Simulation summary

r2SCAN meta-GGA gives rhombohedral Ca4LaN3 [R-3m, rhombohedral] a heat of formation of -1.0 eV atom⁻¹.
r2SCAN+U predicts that NiCoF6 [P-1] has a heat of formation of -2.0 eV atom⁻¹.
r2SCAN+rVV10 predicts that monoclinic TlGeIBr2 [Cm, monoclinic] has a heat of formation of -0.6 eV atom⁻¹.
r2SCAN meta-GGA gives orthorhombic TaBeB [Pnma, orthorhombic] a heat of formation of -0.5 eV atom⁻¹.